Calculated properties

crystal & space group & system & method & remark & result \\
\hline
MoP(110) slab & No. 109 & 6.8 Å film & BEEF-vdW & - & DOS near E$_F$ (about ±0.2 eV) 0.857 states/eV per atom \\
CaTaIr & P4/nmm & (101) surface, 3.7 Å film & r2SCAN & - & E$_{vac}$ − E$_F$ 3.61 eV \\
CaGa2Al & Pnma & (001) surface, 5.6 Å film & BEEF-vdW & doubtful: it includes the strain energy of another functional's geometry & surface energy σ 0.85 J/m² \\
SrMgGaGe$_2$ & No. 119 & neutral V$_\text{Mg}$ center, 25-atom cell & rev-vdW-DF2 & - & DOS near E$_F$ (about ±0.4 eV) 0.362 states/eV per atom \\
MgNi2In4 & R-3m & (10-11) surface, 11.1 Å film & PBEsol & - & E$_{vac}$ − E$_F$ 3.94 eV \\
Hf$_3$Rh$_2$In$_3$ & No. 157 & neutral Rh$_\text{Hf}$ center, 48-atom cell & PBEsol & - & DOS near E$_F$ (about ±0.4 eV) 0.476 states/eV per atom \\
TiMoSe4 & - & As substituting for Se (next to 1 Mo and 2 Ti) in a sheet, 12.5% As & r2SCAN & - & geometric thickness (center to center of the outermost atoms) 3.344 Å; ⟨d$_{NN}$⟩ (dopant site, 3-fold coordination) 2.561 Å; per-atom area change ΔA/A$_0$ -0.215 % \\
Sc5Co4Pd & P4/mmm & (110) surface, 8.7 Å film & vdW-DF2 & - & E$_{vac}$ − E$_F$ 3.40 eV \\